1. Ba-Rh-In compound Ba2Rh2In3 in No. 12, (001) facet, terminated by half a layer of In, with Rh beneath: DFT-r2SCAN electron work function 3.32 eV
2. potassium silver arsenide (K3Ag3As2) in No. 166, C substitutional on As: r2SCAN+rVV10 with HSE06 band edges emission bandwidth at room temperature for hole capture by a center of charge -1 0.29 eV
3. zirconium iron germanide (ZrFe6Ge6) in No. 191, (0001) facet, terminated by half a layer of Ge, with Ge beneath: DFT-r2SCAN sphere-integrated magnetic moment of the topmost iron atoms 2.74 μ_B
4. Mg3ZnO4 in P-43m, O vacancy, in the growth that favours it most: r2SCAN with HSE06 band edges (remark: further charges may be stable) formation energy with the Fermi level at midgap 2.06 eV